[GGA-PBE] SnSi11 (Cm, No. 8): cell parameter a = 17.14 Å, b-axis lattice constant = 3.933 Å, unit-cell parameter c = 7.874 Å, mass per unit volume = 2.749 g cm⁻³, mean NN distance = 2.380 Å, interaxial angle β in the conventional cell = 103.3 °
[WC] LaH2F (P6/mmm), -1% uniaxial strain along [11-20]: strain energy per atom = 0.445 meV atom⁻¹, stress along the uniaxial loading direction (positive for tension) = -1.046 GPa